Calculated properties

Task: estimate the DFT-HSE06 result for AgBiSr [#109].
Answer: calculated band gap 0.00 eV

Task: estimate the DFT (LDA) result for HfNY [#187].
Answer: density of states within about 0.2 eV of the Fermi level 0.410 states/eV per atom

Q: What does HSE12s give for NbSnTa [#107]?
A: The density of states within about 0.2 eV of the Fermi level is 0.344 states/eV per atom and the mean Fermi velocity is 5.682 10⁵ m/s.

Task: estimate the DFT-PBEsol result for B4GaP4Sb [#44] (remark: without LO-TO splitting).
Answer: top optical phonon 718 cm-1

Task: estimate the SCAN result for Ti2RuZn [P4/mmm].
Answer: density of states within about 0.2 eV of the Fermi level 0.383 states/eV per atom and mean Fermi velocity 3.221 10⁵ m/s

Task: estimate the DFT-r2SCAN result for CLaRh2Si2 [#139] (remark: without LO-TO splitting).
Answer: top optical phonon 1042 cm-1

Task: estimate the MACE-MPA-0 (machine-learned potential) result for Hg4Se5Sn [#139].
Answer: energy of formation -0.16 eV/atom

Task: estimate the DFT-r2SCAN result for VB4 [C2/m].
Answer: density of states within about 0.4 eV of the Fermi level 0.314 states/eV per atom

Task: estimate the DFT-PBEsol result for ordered NaBr0.25Cl0.75 [#38] (lattice parameters set to Ag4BrCl3 values).
Answer: mean distance to the nearest neighbour 2.547 Å and mean distance from the Na site to its 4 nearest neighbours 2.584 Å

Task: estimate the DFT-r2SCAN result for GeMoNi [#74].
Answer: calculated band gap 0.00 eV

Task: estimate the DFT-PBEsol result for Co3NiPd2Pt6 [#2].
Answer: Poisson's ratio (Hill average) 0.312, longitudinal speed of sound in a polycrystal 4.905 km/s, transverse speed of sound in a polycrystal 2.562 km/s and elastic Debye temperature 356.7 K

Q: What does r2SCAN+D3(BJ) give for IrPtAl2 [Cmme]?
A: The volume is 14.0 Å³/atom.

Q: What does optB88-vdW give for Al2As5B2In [#160]?
A: The calculated band gap is 0.00 eV.

Q: What does GLLB-SC give for AsCa2NSr [#123]?
A: The hole mass (harmonic mean over directions) is 0.305 m_e.

Q: What does DFT-r2SCAN give for MgScSi2 [P4/mmm] (on the lattice of MgScGe2) (remark: without LO-TO splitting)?
A: The top optical phonon is 277 cm-1.

Q: What does rVV10 give for 2H-tantalum disulphide (uniaxial [11-20] strain of +3%, laterally clamped)?
A: The lowest optical phonon at the zone centre (negative if imaginary) is 23.69 cm⁻¹.

Task: estimate the HISS result for Gd2Co2Si3Ge3 [C2].
Answer: net moment 1.39 μB/atom

Task: estimate the DFT-HSE06 result for Ag2Au [#139] ((001) plane strained biaxially by +3%, remaining dimensions unchanged).
Answer: calculated band gap 0.00 eV

Q: What does revPBE0 give for AgAsCdS4 [#82] (lattice parameters set to AgZnAsS4 values)?
A: The calculated band gap is 3.38 eV.

Q: What does SevenNet-0 (machine-learned potential) give for PtTa5 [#12]?
A: The bulk modulus is 209 GPa.

Q: What does DD-r2SCANH give for CsLuScF7 [Amm2]?
A: The calculated band gap is 11.76 eV.

Q: What does r2SCAN+D3(BJ) give for CaF8Y2 [#12]?
A: The calculated band gap is 7.85 eV.

Q: What does HSE12 give for Al3Sn [#221]?
A: The density of states within about 0.2 eV of the Fermi level is 0.320 states/eV per atom.

Q: What does DFT-HSE06 give for InSTi2 [#160]?
A: The calculated band gap is 0.00 eV.